When a surface Ir atom (bonded to 9 Ir, and to N of the adsorbate; 0.1 Å above the adsorbate-free surface's top heavy atom; one of 3 alike) beside intact adsorbed NO on clean Ir(111) (θ = 0.98 nm⁻²) is calculated with PBEsol ΔSCF on r2SCAN+rVV10 geometries, the binding energy of the Ir 4f7/2 photoemission line (zero at the Fermi level, calibrated using one measured line) is 60.54 eV and the Ir 4f7/2 relative binding energy (substrate line set to zero) is -0.27 eV.

When the gas-phase reaction Hf(NiPr2)4 → Hf(NiPr2)3 + NiPr2 is calculated with PBE0-D3(BJ) (remark: not checked against measurements; the functionals disagree widely), the bond-breaking enthalpy at 298 K is 342.4 kJ/mol and the ΔS$_{rxn}$ at 298 K and 1 bar is 244 J/(mol K).

When the initial uptake of bis(ethylcyclopentadienyl)ruthenium after the inhibitor 3-hexyne (100 Pa; a layer with a one-molecule gap in each cell wherever it stays) on clean Ru(0001) versus hydroxylated monoclinic ZrO$_{2}$(-111) with bridging OH at 4.5 per nm² (under 10 Pa of precursor) is calculated with transition-state theory on r2SCAN+rVV10 (no better than guessing on published processes) (remark: this method missed its lab check on sticking probabilities; first steps on ideal surfaces, not a film's selectivity; this approach missed its lab check on selectivity; uptake on Ru(0001) is rough; uptake on ZrO2 is rough), the log10 uptake rate on Ru(0001) minus log10 uptake rate on ZrO$_{2}$ at 150 °C is 11.4, the log10 uptake rate on Ru(0001) minus log10 uptake rate on ZrO$_{2}$ at 250 °C is 9.2 and the log10 uptake rate on Ru(0001) minus log10 uptake rate on ZrO$_{2}$ at 350 °C is 7.8.

When Ge–Ge bond scission by OH⁻ in water for the germanium model cluster GeH$_{2}$(OH)–GeH$_{3}$ (associative attack at 1 molar etchant, with 3 more water molecules included explicitly) is calculated with ωB97M-V/C-PCM//B3LYP-D4 (remark: this method missed its lab check; ωB97M-V's barriers for Ge and SiGe are far above those from measured etch rates), the effective activation Gibbs energy at 25 °C (maximum rise above the lowest preceding minimum, reactants included) is 63.5 kJ/mol and the decadic logarithm of the Eyring–Polanyi rate per bond in s⁻¹ at 25 °C with etchant at 1 mol dm⁻³ is 1.7.

When a Zn atom (bonded to 4 O; 3.93 Å from the defect) at an O vacancy holding two H (charge 0; as two H on metals; the missing O was bonded to 1 In and 3 Zn; nearest metals Zn at 2.0 Å, Zn at 2.1 Å, In at 2.4 Å, Zn at 2.6 Å and Zn at 2.6 Å) in non-crystalline In-Zn oxide of metal composition In:Zn = 1:5 is calculated with HSE06 on r2SCAN geometries (remark: such values missed their lab check; a learned potential made the glass; the sign means little, as η is near 1), the ⁶⁷Zn quadrupole coupling constant (C_Q) is 14.7 MHz.

We ran r2SCAN on a freestanding 0.59-nm-thick (101)-oriented thin film of molybdenum disilicide in No. 139 (6 atomic layers, Si termination top and bottom, bulk-truncated d$_{12}$(Si–Mo) = 0.99 Å, ordered Cl adatoms (7.4 nm⁻²) on the top face only) and found that its vertical distance of chlorine above the slab's uppermost atom is 1.62 Å, its shortest Cl(ads)–Si interatomic distance is 2.14 Å and its shortest Cl(ads)–Mo interatomic distance is 2.61 Å.

We ran ωB97M-V//ωB97X-D3(BJ) on the gas-phase reaction ZrH$_{4}$⁻ → ZrH$_{3}$⁻ + H (remark: not checked against measurements; a ground state's spin is unsure) and found that its dissociation energy (T = 0 K) is 3.34 eV.

We ran HSE06 on an oxygen–tin divacancy in rutile tin dioxide (charge -1, spin 1/2, about C1 symmetry, nucleus: Sn with 6 O at 2.06 to 2.09 Å, 3.58 Å from the atom with the most spin) (remark: the isotropic part lacks core polarization) and found that its isotropic component of the tin-119 hyperfine tensor is 22.5 MHz and its A$_{dip}$(¹¹⁹Sn) (A∥ = A$_{iso}$ + 2A_dip) is -0.83 MHz.

We ran rev-vdW-DF2 on the dissociation of adsorbed NH$_{3}$ into adsorbed NH$_{2}$ and H on C$_{2}$H$_{5}$-precovered Ru(10-15) (5.9 C$_{2}$H$_{5}$ per nm²) (1.35 nm² of surface per periodic cell) (remark: this method missed its lab check on clean surfaces' barriers; the layer rearranges into a lower form than its reference; the layer has a lower arrangement that the search missed; the layer rearranges into a higher form than its reference, and a lower one may exist; the search may have missed a lower arrangement of the layer) and found that its reverse activation barrier from the separately adsorbed products is 1.38 eV.

When antipolar o-ZrO$_{2}$ (Pbca) with 6.25% of cation sites occupied by Y and 6.25% by Nb (coherent with the (001) plane of the polar phase at 0% biaxial strain, in its own most stable orientation, one SQS supercell (Zr$_{28}$Y$_{2}$Nb$_{2}$O$_{64}$)) is calculated with r2SCAN+rVV10 (remark: not checked against measurements), the shortest edge length of the pseudo-cubic unit cell is 5.042 Å, the intermediate axis length of the pseudocubic unit cell is 5.069 Å and the max(a$_{pc}$, b$_{pc}$, c$_{pc}$) is 5.276 Å.

When the reaction [C6H5N]H* + SiH3(NiPr2) → [C6H5N]SiH3* + HNiPr2 (SiH3(NiPr2) = (diisopropylamino)silane) at a full inhibitor layer of aniline (bound by aniline → C6H6N* + ½ H2; 5.4 per nm²) on clean Cu(111) (A = 1.48 nm², P = 10 Pa) is calculated with transition-state theory on optB88-vdW//r2SCAN+rVV10 (remark: not checked against measurements; from a constrained structure, not a true saddle; with estimated vibrations), the log k (base 10, k in s⁻¹) for the surface reaction from the adsorbed state at 250 °C is -52.3.

We ran PBEsol ΔSCF on HSE06 geometries on an O atom (bonded to 2 Si at 1.67 to 1.72 Å and 1 In at 2.28 Å; 4.9 Å from the defect's centre; 1.8 Å into the amorphous SiO2 from the interface) at an O vacancy (charge +2; 0.4 Å into the amorphous SiO2 from the interface) in a stack of SiO$_{2}$ on InGaZnO$_{4}$ (both amorphous, model 2) (remark: atoms' shifts narrowly missed their lab check; one small model of the interface; includes a wider rearrangement of the stack; includes this model's interface dipole) and found that its O 1s core-level shift with respect to the mean binding energy in the interior of a-InGaZnO$_{4}$ without the defect is 2.84 eV, its ΔE$_{init}$(O 1s) relative to the mean binding energy inside defect-free a-InGaZnO$_{4}$ is 1.67 eV and its O 1s CLS, screening part (ref. mean line inside defect-free a-InGaZnO$_{4}$) is 1.17 eV.

We ran PBEsol on r2SCAN geometries on vacancy-mediated migration of tungsten in dititanium nitride in No. 136 (at a Ti lattice site with a paired Ti vacancy, rich limits bounded by the pure elements or by spontaneously forming vacancies, no competing compounds included) (remark: the same calculation in r2SCAN missed its lab check; diffusion in real samples may be far faster) and found that its activation energy of diffusion with equilibrium vacancies, Ti-rich is 7.42 eV and its activation energy of diffusion with equilibrium vacancies, N-rich is 5.21 eV.

We ran a collision-limit estimate on ωB97M-V//PBE0-D3(BJ) on the gas-phase reaction AlMe3(NHMe2) → AlMe3 + HNMe2 (remark: not checked against measurements) and found that its log₁₀ of the upper-bound high-pressure-limit rate coefficient in s⁻¹ at 200 °C is 6.0, its log₁₀ of the upper-bound high-pressure-limit rate coefficient in s⁻¹ at 300 °C is 8.1 and its log₁₀ of the upper-bound high-pressure-limit rate coefficient in s⁻¹ at 400 °C is 9.6.

We ran HSE06-D3(BJ)//r2SCAN+rVV10 on the etch step ClF3(g) → ClF2 (on 1 O) + F (on 1 Mo) (ClF3 breaking its Cl-F bond) on bare α-MoO3(010) (1.29 nm² cell) (remark: not checked against measurements; the slab may be too thin) and found that its adsorption energy before reaction (negative if bound) is -0.23 eV and its reaction energy ΔE$_{r}$ from the isolated reactants to the product is 0.20 eV.

When the reaction WCl5 → WCl4* + Cl* on a-Al$_{2}$O$_{3}$ with a surface OH coverage of 7.2 per nm² (A = 1.11 nm², P = 10 Pa) is calculated with transition-state theory on r2SCAN+rVV10 (remark: this method missed its lab check on sticking probabilities; a higher saddle may lie on the way; an unconfirmed saddle; includes a surface proton's move; one patch of a glass that a learned potential made; other bonds change too; the adsorbed molecule has a nearly broken bond; the slab has a lower form; with estimated vibrations), the log10 of the pre-exponential factor for the reaction from the adsorbed state in s⁻¹ at 250 °C is 13.7 and the log k (base 10, k in s⁻¹) for the surface reaction from the adsorbed state at 250 °C is 8.6.